the Zn2Sr(010) surface in #74 was studied in r2SCAN, where its surface energy equals 0.8 J/m2.

Within r2SCAN, the CsBiO5S(120) surface in #2 is found to have a surface energy of 0.2 J/m2.

the La4GeS2(012) surface in #63 was studied in r2SCAN, where its surface energy equals 0.8 J/m2.

the GaInTe3(33-1) surface in #9 was studied in r2SCAN+rVV10, where its surface energy equals 0.4 J/m2.

the AgBa6S5(01-14) surface in #164 was studied in r2SCAN+rVV10, where its surface energy equals 0.5 J/m2.

The (-211) surface of YBiSc2(BO3)4 in P-1 was studied in r2SCAN, where its surface energy equals 0.8 J/m2.

Within r2SCAN, the (100) surface of Zr2AlSi in Amm2 is found to have a surface energy of 2.0 J/m2.

The (110) surface of Zn8FeGa3O9N3 in P1 was studied in r2SCAN, where its surface energy equals 1.2 J/m2.

The (101) surface of Mg2SnP2Te in I-4m2 was studied in r2SCAN+rVV10, where its surface energy equals 0.7 J/m2.

Within r2SCAN+rVV10, the InScMgS4(013) surface in #74 is found to have a surface energy of 0.8 J/m2.

Within r2SCAN+rVV10, the chalcopyrite zinc tin diarsenide(102) surface is found to have a surface energy of 0.8 J/m2.

Within r2SCAN, the ZnAg3(0001) surface in #194 is found to have a surface energy of 0.9 J/m2.

Within r2SCAN, the Al9Co3Sc2(31-1) surface in #15 (spin-restricted) is found to have a surface energy of 1.7 J/m2.

The (111) surface of Zr16O7N17 in P1 was studied in r2SCAN, where its surface energy equals 1.3 J/m2.

Within r2SCAN+rVV10, the BiCuCa(11-24) surface in #194 is found to have a surface energy of 0.8 J/m2.

Within r2SCAN, the HgAuMn(110) surface in #107 is found to have a surface energy of 0.7 J/m2.